First-principles data

MnRuPt2Ni4 (Pmm2) | PET-OMat-S (machine-learned potential) | lowest zone-center optical phonon frequency (negative if imaginary) 92.55 cm^-1
Hg6Se5Te (P3m1), at the lattice parameters of Cd6Se5Te | SevenNet-0 (machine-learned potential) | bulk modulus B 46 GPa